Simulation summary

NiAs-type vanadium phosphide, (10$\bar{1}$0) facet, t$_{film}$ = 13.6 Å / PBEsol / density of states within about 0.2 eV of the Fermi level: 0.852 states/eV per atom
FeB-type YNi in Pnma / r2SCAN / density of states within about 0.2 eV of the Fermi level: 0.684 states/eV per atom
1T-VS2 in P-3m1, sheet, 4 layers / rev-vdW-DF2 / density of states within about 0.2 eV of the Fermi level: 0.722 states/eV per atom
Ta$_2$BP, (11$\bar{2}$0) thin film, approximately 8 Å thick, indexed in the ordered unit cell, with Ga on the outermost B sites / revPBE / density of states within about 0.2 eV of the Fermi level: 0.629 states/eV per atom
Fe$_4$B$_3$ in C2/c, (001) facet, t$_{film}$ = 3.7 Å / r2SCAN / density of states within about 0.2 eV of the Fermi level: 0.383 states/eV per atom / spin polarisation near the Fermi level: -20.60 % / largest spin moment on one atom: 2.792 μB
bismuth-I, (0001) facet, t$_{film}$ = 11.6 Å / PBEsol (remark: doubtful) / density of states within about 0.2 eV of the Fermi level: 0.105 states/eV per atom
RuNiGeSi in P2$_1$/m, (001) facet, t$_{film}$ = 19.4 Å / optB86b-vdW / density of states within about 0.2 eV of the Fermi level: 0.389 states/eV per atom
cobalt in Fm$\bar{3}$m, (001) facet, t$_{film}$ = 7.0 Å / PBE / density of states within about 0.2 eV of the Fermi level: 1.248 states/eV per atom / spin polarisation near the Fermi level: -76.35 % / largest spin moment on one atom: 1.865 μB